At the WC level, MnPd5As (P4/mmm) (spins up-up-down) (remark: doubtful) shows an energy relative to the parallel start of 78.55 meV per Mn atom.